First-principles data

- bare Al(111), band of the rock of CH3 bonded to N (mixed with the antisymmetric deformation of CH3 bonded to N; the highest in wavenumber of 3 such; 4 modes per cell) at the reacting site after the step Hf(NMe2)4 → Hf(NMe2)3* + NMe2*, 1.1 nm² cell: r²SCAN+rVV10 (remark: such values missed their lab check in r2SCAN+rVV10; the product may have lower forms) ν̃_harm of the band's lowest-wavenumber component 1229 1/cm, ν̃_harm of the band's highest-wavenumber component 1273 1/cm
- Si(100)-(2×1) with the dangling bond of each dimer atom saturated by H, band of the Si-H stretch of SiH bonded to three Si (4 modes per cell) at the reacting site after the step Si-H* + MoOCl4 → Si-MoOCl3* + HCl, 1.2 nm² supercell: r²SCAN+rVV10 (remark: the product may have lower forms) ν̃_harm of the band's lowest-wavenumber component 2180 1/cm, ν̃_harm of the band's highest-wavenumber component 2195 1/cm
- α-cristobalite SiO2(101) with 4.9 single silanols per nm², band of the Si-O stretch of OH bonded to Si (mixed with the motion of the slab's own bonds; 3 modes per cell) at the reacting site after the step Y-O-H* + HfCl4 → Y-O-HfCl3* + HCl (earlier: YCp3 binds at O-H and loses Cp as CpH, then H2O replaces the grafted group's Cp with OH, releasing CpH (twice)), 1.6 nm² cell: r²SCAN+rVV10 (remark: such values missed their lab check in r2SCAN+rVV10; one OH had gained or lost an atom beforehand, which the equation doesn't show; the product may have lower forms) ν̃_harm of the band's lowest-wavenumber component 902 1/cm, ν̃_harm of the band's highest-wavenumber component 942 1/cm
- hydroxylated bixbyite Y2O3(111), with 3.1 bridging OH per nm², band of the antisymmetric deformation of CH3 bonded to Si (6 modes per cell) at the reacting site after the step O-H* + SiMe3(NMe2) → O-SiMe3* + HNMe2, 1.9 nm² cell: r²SCAN+rVV10 (remark: such values missed their lab check in r2SCAN+rVV10; the product may have lower forms) ν̃_harm of the band's lowest-wavenumber component 1438 1/cm, ν̃_harm of the band's highest-wavenumber component 1484 1/cm
- Cu(110) with no preadsorbed species, band of the symmetric C-H stretch of CH3 bonded to Si (3 modes per cell) at the reacting site after the step SiMe3(NMe2) → SiMe3* + NMe2*, 1.1 nm² supercell: r²SCAN+rVV10 (remark: such values missed their lab check in r2SCAN+rVV10; the product may have lower forms) ν̃_harm of the band's lowest-wavenumber component 2974 1/cm, ν̃_harm of the band's highest-wavenumber component 2982 1/cm
- bare Ru(0001), band of the symmetric C-H stretch of CH3 bonded to Pt (3 modes per cell) at the reacting site after the step Pt(MeCp)Me3 → C9H15Pt* + H* (Pt(MeCp)Me3 dissociates at a C-H bond of the ring's methyl), 1.0 nm² cell: r²SCAN+rVV10 (remark: such values missed their lab check in r2SCAN+rVV10; the product may have lower forms) ν̃_harm of the band's lowest-wavenumber component 3003 1/cm, ν̃_harm of the band's highest-wavenumber component 3009 1/cm
- amorphous InGaZnO4 with 6.9 OH/nm², band of the bend of OH bonded to Ga and In (mixed with the bend of OH bonded to two Zn; the 3rd highest in wavenumber of 3 such; 2 modes per cell) at the reacting site before the step O-H* + O-SiH2(NEt2)* → (O)2SiH2* + HNEt2 (earlier: SiH2(NEt2)2 binds at O-H and loses NEt2 as HNEt2), 1.2 nm² supercell: r²SCAN+rVV10 (remark: such values missed their lab check in r2SCAN+rVV10; one small patch, and a learned potential made the glass) ν̃_harm of the band's lowest-wavenumber component 742 1/cm, ν̃_harm of the band's highest-wavenumber component 771 1/cm, harmonic vibrational wavenumber for light polarised along the surface normal 753 1/cm, harmonic wavenumber for an electric field parallel to the surface 760 1/cm
- bare AlN(10-10), band of the antisymmetric Al-N stretch of N bonded to three Al and Si (mixed with the skeletal bend at Al bonded to four N; the higher in wavenumber of 2 such; 2 modes per cell) at the reacting site after the step SiMe3(NMe2) → SiMe3* + NMe2*, 0.9 nm² supercell: r²SCAN+rVV10 (remark: the product may have lower forms) ν̃_harm of the band's lowest-wavenumber component 650 1/cm, ν̃_harm of the band's highest-wavenumber component 657 1/cm